Computed values

Q: What does DFT-PBEsol give for an As(S) center (next to 3 Ti) in a sheet of ZrTi2Sn2S10 (1 out of 30) (remark: doubtful: this method may have relaxed the cell to another structure than the given one)?
A: The vacuum work function is 5.77 eV.

Q: What does TASK give for a Nb(Pd) center in hexagonal TiPdGe (P-62m) (5.56% Nb doping)?
A: The N(E) within ~0.4 eV of EF is 0.507 states/eV per atom.

Q: What does HSE12s give for a neutral Ru(Pd) center (5-fold site) in tetragonal La2Pd3RuGe4 (P-4m2) (supercell of 30 atoms)?
A: The N(E) within ~0.4 eV of EF is 0.390 states/eV per atom.

Task: estimate the PBEsol+D3 result for rock-salt CaSe (Fm-3m).
Answer: cell volume per atom 25.1 Å3/atom

Task: estimate the HLE17 result for monoclinic Sc4AuSe3 (P2/c).
Answer: N(E) within ~0.4 eV of EF 0.695 states/eV per atom

Task: estimate the SOGGA11 result for Ca substituting for Nb in D022 NbPd3 (I4/mmm) (1 in 9).
Answer: substitutional energy 0.24 eV

Q: What does MS2 give for orthorhombic Sr4MoWO8 (Cmmm)?
A: The total magnetic moment per atom is 0.14 μB per atom.

Q: What does BLYP give for the (101) surface of CoGe2 (I4/mcm) (5.6 Å film)?
A: The vacuum work function is 4.08 eV.

Task: estimate the DFT (LDA) result for hexagonal V3GaC2 (P63/mmc).
Answer: N(E) within ~0.4 eV of EF 0.561 states/eV per atom

Task: estimate the DFT-r2SCAN result for an Al(Ga) center in rhombohedral BaMg2Ag2Ga2 (R-3m) (1 out of 8).
Answer: unit cell dimension a 4.573 Å, c lattice constant 27.12 Å, mean distance between the dopant and its 7 nearest neighbours 2.850 Å and relative change in mean atomic volume 0.369 %

Task: estimate the MACE-MPA-0 (machine-learned potential) result for a (1 1 0) slab of tetragonal Zr8Sn (I4/mmm) (6.8 Å slab).
Answer: E_surf 1.47 J m⁻²

Task: estimate the DFT-HSE06 result for a (110) slab of RuB2 (≈7 Å thick, B → Al substitution at the outermost B sites).
Answer: vacuum work function 3.77 eV

Task: estimate the DFT-PBEsol result for a neutral Pt-on-Rh antisite in Mo2RhPt (Pmm2) (32-atom cell).
Answer: N(E) within ~0.4 eV of EF 0.622 states/eV per atom

Q: What does PBEsol+DMFT give for tetragonal Rh2Co12NiPt (I4/mmm)?
A: The largest long-lived d-shell local moment in the paramagnetic state is 0.795 Bohr magnetons, the highest instantaneous on-site magnetic moment of the d electrons is 1.655 Bohr magnetons and the mass enhancement factor is 2.161.

Q: What does DFT-PBEsol give for a neutral V(Pd) center in tetragonal PtPdNi2 (P4/mmm) (supercell of 32 atoms)?
A: The mean outward relaxation of the nearest neighbours around the defect is -0.066 Å and the maximum change in position of a host atom is 0.073 Å.

Task: estimate the DFT-r2SCAN result for a Sb(Nb) center (site 2 of 2) in monoclinic Ca2Nb3O8 (C2/m) (1 out of 6).
Answer: unit cell dimension a 11.44 Å, cell length b 6.463 Å, c lattice constant 5.215 Å, mean distance between the dopant and its 6 nearest neighbours 2.258 Å and relative change in mean atomic volume 4.201 %

Task: estimate the r2SCAN+D4 result for trigonal CdHgSSe (P3m1).
Answer: computed electronic gap between occupied and empty levels 0.048 eV

Q: What does PET-OMat-S (machine-learned potential) give for Ca substituting for In (3-fold site) in In3Se4 (R-3m) (1 in 12) (remark: doubtful: it includes the strain energy of another functional's geometry)?
A: The substitutional energy is -2.37 eV.

Task: estimate the DFT-HSE06 result for a neutral In interstitial in Mg2HfIn (P4/mmm) (32-atom cell).
Answer: N(E) within ~0.4 eV of EF 0.308 states/eV per atom

Q: What does TM give for a (0 1 0) slab of orthorhombic Fe2HfSi2 (Pbcm) (3.5 Å slab) (remark: doubtful)?
A: The total magnetic moment per atom is 0.19 μB per atom.

Task: estimate the HSE12 result for a (1 0 0) slab of tetragonal SrIrBN (P4/nmm) (5.6 Å slab).
Answer: vacuum work function 3.71 eV

Q: What does r2SCAN+rVV10 give for a (1 1 0) slab of cubic Mn2FeSn (F-43m) (8.4 Å slab)?
A: The computed VBM–CBM gap is 0.00 eV.

Task: estimate the DFT-HSE06 result for a (1 0 0) slab of orthorhombic ThCrS3 (Pnma) (3.5 Å slab) (remark: not the ground state).
Answer: conduction band minimum below the vacuum level 3.72 eV

Task: estimate the HISS result for trigonal Sr3SeTe2 (P-3m1).
Answer: computed largest spacing between adjacent energy levels near the Fermi level 2.800 eV and computed electronic gap between occupied and empty levels 2.800 eV